Calculated properties

We ran DFT (PBEsol) on the (1 0 0) Nb<sub>2</sub>Mo<sub>3</sub> surface in C2/m, monoclinic (13.0 Å thick film) and found that its electronic density of states near the Fermi level (within about 0.2 eV) is 0.724 states/eV per atom.